First-principles data

r²SCAN run on La4Hf3ZrO14 in #166 finished: bulk modulus = 174 GPa